Computed values

Calculations on K₂HOCl (P2₁/m) with SevenNet-0 (machine-learned potential) yield a mean atomic volume of 22.4 A^3/atom. With SevenNet-l3i5+D3(BJ) (machine-learned potential), we obtain for SnAu₂F₈ (P-1) a G_H of 7.16 GPa, a Young's modulus (Voigt–Reuss–Hill average) of 19.33 GPa and a ν_H of 0.350. Calculations on Sn substituting for Bi in a sheet of SiBiTe3 (16.7% Sn) with PBEsol (remark: doubtful) yield a work function Φ of 4.80 eV. Calculations on Hf₃Mn₂Pd (P4/mmm) with r2SCAN yield a mean atomic volume of 16.3 A^3/atom.